| Crystal | Space group | Case | Functional | Remark | Result |
|---|---|---|---|---|---|
| Be2Al2SnO7 | R32 | (10-14) surface | HSE06, with the vacuum from r²SCAN+rVV10 | - | ionisation energy by HSE06 9.38 eV; electron affinity by HSE06 4.79 eV |
| Ti2Os | I4/mmm | (103) surface | PBE | - | work function 4.52 eV |
| crystal of GaSe grown under hydrogen at 10^−2.5 bar, anion share 0.9 and a temperature of 900 °C, with cadmium doping of 10^17.4 per cm³ | - | - | r²SCAN | in holes, at the solubility limit | log10 of the doping limit per cm³ 17.61 |
| La2Rh3Ga | R-3m | (10-11) surface | r²SCAN+rVV10 | - | work function 2.91 eV |
| TlPbOBr | P4/nmm | - | HSE06+D3 | - | net moment 0.00 μB per atom |
| (111) carbon face of cubic SiC strained by −0.5% with two-thirds of its sites occupied by hydrogen and the rest by nitrogen | - | - | r²SCAN | - | ionisation potential 4.68 eV; electron affinity 3.00 eV |
| AlGaN:Si (Al content 79%, Si concentration 10^19 cm⁻³, T_growth = 810 °C, Δμ(N) = −1.1 eV) | - | - | r²SCAN (Freysoldt) | - | log10 of the free electrons per cm³ 16.48; supersaturation of the donor 0.467 eV |
| IrTa2S6 | C2/m | - | a learned potential, which relaxed it where DFT didn't | - | volume, as a learned potential alone relaxes it 18.79 Å³ per atom; formation energy, as a learned potential alone relaxes it -0.899 eV per atom; energy above rivals, as a learned potential alone relaxes it 89 meV per atom |